Computed values

alpha-Al2O3 (R-3c), Pt on Al's site, charge +2, spin 1/2, about C1 symmetry, nucleus: Pt with 6 O at 1.90 to 1.98 Å, part of the defect and with the most spin; r²SCAN on HSE06 geometries (remark: transition-metal guests' couplings missed their lab check; the orbital term is left out, and may be large; in a test radical the isotropic part was over 25% off the all-electron value); anisotropic ¹⁹⁵Pt hyperfine coupling constant b (A∥ = a + 2b): -137 MHz
β-Si₃N₄(0001) with NH₂ and NH coverages of 6.0 and 6.0 nm⁻², band of the N-H stretch of hydrogen-bonded NH2 bonded to Hf and Si (one mode per cell) at the reacting site after the step N-HfCl2(NH2)* + NH3 → N-HfCl(NH2)2* + HCl (earlier: HfCl4 binds at N-H and loses Cl as HCl, then NH3 replaces the grafted group's Cl with NH2, releasing HCl), cell area 1.5 nm²; rev-vdW-DF2 (remark: the product may have lower forms); average bond length for the stretching mode: 1.048 Å
wurtzite aluminium nitride, Li_Al-Zn_Al pair, most favourable atomic arrangement for each defect charge; DD-r²SCAN (remark: the pair may not be bound; not checked against measurements); (-/2-) CTL above the VBM: 2.20 eV; rate of change with pressure of E_T − E_V for the (-1/-2) level: 0 meV/GPa; pressure dependence of the (-1/-2) level depth below E_C, d(E_C − E_T)/dP: 44 meV/GPa
Al(CH₂CHCH₂)(CH₃)* dissociation to Al(CH₂CHCH₂)* + CH₃* on NiAl(100)-Al; rev-vdW-DF2 (remark: this method missed its lab check); activation energy (E_a) relative to the adsorbed reactant state: 0.39 eV
niobium disilicide (P6₂22), W_Si, chemical potentials bounded by the elemental phases or spontaneous vacancy formation, competing compounds not considered; PBEsol on r²SCAN geometries (remark: not checked against measurements); heat of solution of bulk tungsten at the Nb-rich limit: 1.85 eV; heat of solution of bulk tungsten at the Si-rich limit: 2.84 eV
monoclinic zirconium(IV) oxide (P2₁/c), Ni_Zr, charge +1, spin 1/2, about C1 symmetry, nucleus: Zr with 7 O at 2.04 to 2.26 Å, 4.23 Å from the atom with the most spin; DD-PBE0 on HSE06 geometries (remark: hardly checked against measurements for such a metal; a lower, rearranged state exists; the isotropic part lacks core polarization); b(⁹¹Zr) (axial hf coupling, A∥ = a + 2b): -0.27 MHz
amorphous indium-zinc oxide (1:2 In:Zn), In atom (bonded to 5 O; 2.79 Å from the defect) at an O vacancy (charge +2; the missing O was bonded to 2 In and 2 Zn; nearest metals Zn at 2.2 Å, Zn at 2.7 Å, In at 2.8 Å, In at 3.0 Å and Zn at 3.1 Å); LAK on r²SCAN geometries (remark: such values missed their lab check, which had only other elements; a learned potential made the glass); ¹¹⁵In quadrupole coupling C_Q (eQV_zz/h): -127 MHz
Co monomer on bare InP(110), reacted surface configurations included; rev-vdW-DF2 (remark: the same calculation in r2SCAN+rVV10 missed its lab check; an atom lies within the surface; it reacts with the surface, and a lower structure may well be missing); atomic binding energy to the surface, referenced to the atom in vacuum (positive if bound): 4.06 eV
O-doped Σ5 (001) twist grain boundary of fcc Rh, interstitial site, solute coverage 1.38 atoms/nm²; r²SCAN + Landauer transport (remark: this method missed its lab check on pure metals' clean boundaries; may not be converged); excess specific resistance relative to the clean boundary: 0.007 fΩ m²; specific resistance: 0.405 fΩ m²; electron reflection coefficient R (mean): 49.1 %; Landauer G/A: 1.211 ×10¹⁵ S/m²
hydroxylated wurtzite ZnO(0001), with 5.6 bridging OH per nm², O atom (in HO2; bonded to O, and to 2 Zn of the surface) of the adsorbed product of the step OH* + H2O2 → OOH* + H2O, coverage 0.92 per nm²; PBEsol ΔSCF on r²SCAN+rVV10 geometries (remark: the slab has an unscreened polarization field; the slab's own field lowers the top's lines by roughly 0.2 eV against the substrate's; the product may have lower forms; less sure, as electrons probably drifted into a level that the hole pulls down); BE(O 1s) relative to E_vac of the surface prior to adsorption (single-line experimental calibration): 534.83 eV; O 1s BE shift from the substrate signal: 1.31 eV
amorphous indium-gallium oxide (3:1 In:Ga), O atom (bonded to 2 In and 1 Ga at 1.89 to 2.19 Å), no defects, quench #8; r²SCAN with semicore states (remark: such values missed their lab check; a learned potential made the glass); ¹⁷O quadrupole coupling constant (C_Q): 3.29 MHz
hydroxylated (111) surface of bixbyite-type Y₂O₃, bearing 3.1 bridging OH groups per square nanometre, reaction O-Y(C5H5)2* + H2O → O-Y(C5H5)(OH)* + CpH (co-reactant's ligand exchange; following O-H* + YCp3 → O-Y(C5H5)2* + CpH; the grafted Y is bonded to one O and one OH of the surface), 1.94 nm² surface cell; RPBE//r²SCAN+rVV10 (remark: not checked against measurements); ΔE_ads before reaction (negative if bound): -0.54 eV; reaction energy ΔE, separated reactants → separated products: -0.57 eV; energy of the separated products relative to the separated reactants, at the best site found: -0.75 eV; reaction energy ΔE, separated reactants → adsorbed products (before desorption): -0.15 eV; E_des of the gaseous product: -0.42 eV
the gas-phase oxidative addition CoH(PF3)3 + H2 → CoH3(PF3)3; ωB97M-V//ωB97X-D3(BJ) (remark: this method missed its lab check on transition metals' reaction enthalpies); enthalpy of reaction at 298 K: -79.7 kJ/mol; reaction free energy ΔG at 100 °C and 1 bar: -28.1 kJ/mol; reaction free energy ΔG at 200 °C and 1 bar: -14.0 kJ/mol; reaction free energy ΔG at 300 °C and 1 bar: 0.1 kJ/mol; reaction free energy ΔG at 400 °C and 1 bar: 14.2 kJ/mol
wurtzite beryllium monoxide (P6₃mc), Li_Be-Vac_O pair, charge +1, atom: O with 3 Be at 1.58 to 1.60 Å and 1 Li at 1.77 Å, 1.8 Å from the defect; r²SCAN; ground-state Bader charge of O: -1.69 e; Bader charge difference Δq of O (defective minus pristine crystal): 0.03 e
the reaction CoH(PF3)4* → CoH(PF3)3* + PF3* on Si-terminated CoSi2(111) precovered with 8.1 H per nm², 1.49 nm² cell; harmonic transition-state theory on RPBE//rev-vdW-DF2 (remark: the layer has a lower arrangement that the search missed; only an estimate, as no saddle converged; may be too fast, as any rise to the separated fragments isn't counted); decadic logarithm of the reactive sticking coefficient at 300 °C in the absence of blocking by the layer: -27.1
interstitial H in amorphous In-Ga oxide (In:Ga = 1:1), Fermi level at the conduction band minimum, against ½H2; HSE (remark: a learned potential made the glass; the activation energy is too high, to judge by measurements); standard deviation over samples of the lowest formation energy plus long-range migration barrier, charge +1: 0.13 eV
monoclinic hafnium(IV) oxide, Lu_Hf-Lu_Hf pair, charge -1, spin 1/2, about C1 symmetry, nucleus: Lu with 7 O at 2.16 to 2.29 Å, part of the defect, 2.23 Å from the atom with the most spin; PBEsol on HSE06 geometries (remark: this charge is never the stable one; the isotropic part lacks core polarization); ¹⁷⁵Lu isotropic hyperfine parameter a: -22.0 MHz; anisotropic ¹⁷⁵Lu hyperfine constant b (A∥ = a + 2b): 2.36 MHz
MgO (Fm-3m), Li on Mg's site next to Ti on Mg's site, in its lowest form at each charge; HSE (remark: the supercell may bias an open shell's anisotropy; not checked against measurements); lower bound over defect orientations of the formation energy change per unit tensile biaxial strain in the (001) plane, defect charge 0: -30 meV/%; biaxial strain coefficient of the defect formation energy ((001) plane, tensile positive), highest value over all orientations, charge state 0: 7 meV/%; strain sensitivity of the defect formation energy under [110] uniaxial tensile stress, signed minimum over orientations (q = 0): -15 meV/%; maximum ∂E_form/∂ε over orientations, uniaxial tension along [110] with lateral relaxation, charge state 0: 3 meV/%
elementary step cyclo[CCH(O)CHCHCH]* + O* -> cyclo[C(O)CCHCHCH]* + OH* on the Cu(111) surface; r²SCAN+rVV10//rev-vdW-DF2 (remark: not checked against measurements); ΔE_r (each adsorbed species calculated separately): -0.96 eV
ordered Ga₀.₁₂₅Al₀.₈₇₅N (Cm), Br_N, ordered alloy, Wyckoff position 4b coordinated by 3 Al and 1 Ga atoms at 1.90 Å on average; r²SCAN with HSE06 band edges (remark: such peaks were too low in GaN); luminescence peak if a centre of charge +1 captures a hole radiatively: 2.98 eV
4H-carborundum (P6₃mc), P_Si-Sc_Si pair, 4H polytype, charge +1, spin 1/2, on the quasi-cubic site of Si and the quasi-cubic site of Si, about C1 symmetry, nucleus: Sc with 5 C at 2.09 to 2.93 Å, part of the defect, 2.15 Å from the atom with the most spin; HSE; N↑ − N↓ in the atom's Voronoi cell: 0.103 electrons; integrated s spin density inside the atomic PAW sphere: 0.003 electrons; atomic p spin population ρ_p (PAW sphere): 0.031 electrons; N_d↑ − N_d↓ in the atom's PAW sphere: 0.104 electrons
Ir(acac)(CO)2 adsorbed on Ir(211) precovered with 7.7 NH per nm², 1.82 nm² cell, acac: acetylacetonate; RPBE//rev-vdW-DF2 (remark: the same calculation in rev-vdW-DF2 missed its lab check on clean surfaces; it may split as it lands); E_ads (negative if bound): 0.88 eV; change in adsorbate binding energy from the clean surface (positive = weakened, negative = strengthened): 2.86 eV
nitrided SiO₂/Si₀.₇₅Ge₀.₂₅(110) (strained to Si), O atom (bonded to 2 Si at 1.62 Å with an angle of 128°; 3.1 Å from the defect's centre; 2.1 Å into the amorphous SiO2 from the interface) at an N dangling bond (backed by two Si) with O in place of the N (charge 0; 0.1 Å into the amorphous SiO2 from the interface) in a stack; HSE (remark: one small model of the interface); IAO-derived net atomic charge q(O) in the ground state: -0.92 e
Si(100)-(2×1), with one OH and one H on each dimer, and every OH on the same side of the row, C atom (in C12H31MoN4; bonded to 3 H and C; one of 6 alike) of reacted Mo(NtBu)2(NMe2)2 (turned into C12H31MoN4 (with H from the slab, on O)), coverage 0.42 per nm²; PBEsol ΔSCF on r²SCAN+rVV10 geometries (remark: its lab check passed, but had no case like this; the surface is metastable, as it has a lower form; other products may be lower); BE(C 1s) relative to E_vac of the surface prior to adsorption (single-line experimental calibration): 289.63 eV